DFT results

We ran HSE06 on Rh₃Pt₅ (space group C2) and found that its density of states N(E) averaged over approximately EF ± 0.4 eV is 1.164 states/eV per atom.
When MoFeGa (space group P6̄2m) is calculated with HISS, the density of states N(E) averaged over approximately EF ± 0.4 eV is 0.341 states/eV per atom.
We ran HSE06 on Sc2Mn3Zn2Cd2 (space group Fmm2) and found that its density of states N(E) averaged over approximately EF ± 0.4 eV is 0.424 states/eV per atom and its ΔH_mix relative to Sc₂Mn₃Zn₄ (Fmmm) and Sc₂Mn₃Cd₄ (Fmmm) is 340.1 meV atom⁻¹.
When Sr₂NiTaO₆ (space group I4/m) is calculated with HSE06, the density of states N(E) averaged over approximately EF ± 0.4 eV is 0.003 states/eV per atom and the largest local magnetic moment (spin contribution) is 0.918 μ_B.
When the neutral Ti vacancy (VTi) (8-fold site) in Ti₅In₃ (space group P6₃/mcm) (supercell of 32 atoms) is calculated with r²SCAN-L, the density of states N(E) averaged over approximately EF ± 0.4 eV is 1.267 states/eV per atom.
We ran r²SCAN on MgNi₆As₂P₂ (space group Amm2) and found that its density of states N(E) averaged over approximately EF ± 0.4 eV is 0.523 states/eV per atom and its ΔH_mix relative to MgNi₆As₄ (P6̄m2) and MgNi₆P₄ (P6̄m2) is -6.258 meV atom⁻¹.
When O substituting for N in Sr2RhPtN (space group P4/mmm) (16.7% O) is calculated with HSE06, the density of states N(E) averaged over approximately EF ± 0.4 eV is 0.206 states/eV per atom.
We ran r²SCAN on Fe2NiGa (space group I4/mmm) and found that its density of states N(E) averaged over approximately EF ± 0.4 eV is 0.733 states/eV per atom, its spin polarisation near the Fermi level is -55.10 % and its largest local magnetic moment (spin contribution) is 2.621 μ_B.
When In-site Pb (PbIn) (12-fold site) in CaZnIn₅ (space group P4/mmm) (on 1 of 20 sublattice sites) is calculated with SG4, the density of states N(E) averaged over approximately EF ± 0.4 eV is 0.414 states/eV per atom.
We ran r²SCAN on HfCrAuSi₂ (space group I4̄m2) and found that its density of states N(E) averaged over approximately EF ± 0.4 eV is 0.557 states/eV per atom, its spin polarisation near the Fermi level is -18.77 % and its largest local magnetic moment (spin contribution) is 3.069 μ_B.
We ran vdW-DF-cx on the neutral Cu vacancy (VCu) (site 2 of 3) in RuCu₃Al₄ (space group P4/mmm) (supercell of 32 atoms) and found that its density of states N(E) averaged over approximately EF ± 0.4 eV is 0.347 states/eV per atom.
When Pd-site Cu (CuPd) in CaPdAl₆ (space group P4/mmm) (on 1 of 4 sublattice sites) is calculated with HSE06, the density of states N(E) averaged over approximately EF ± 0.4 eV is 0.237 states/eV per atom.
We ran vdW-DF2 on a neutral Ag-on-Pd antisite in Pd2AgZn (space group Fm-3m) (32-atom cell) and found that its density of states N(E) averaged over approximately EF ± 0.4 eV is 0.303 states/eV per atom.
We ran r²SCAN on Nb-site Rh (RhNb) in Cr3Si-type triniobium aluminide (on 1 of 24 sublattice sites) and found that its density of states N(E) averaged over approximately EF ± 0.4 eV is 1.050 states/eV per atom.
When gamma-ZrH (space group P42/mmc) is calculated with MS2, the density of states N(E) averaged over approximately EF ± 0.4 eV is 0.525 states/eV per atom.
When neutral Sn on the Ta site (SnTa) in TaSn₂ (space group I4/mcm) (supercell of 24 atoms) is calculated with HSEsol, the density of states N(E) averaged over approximately EF ± 0.4 eV is 0.445 states/eV per atom.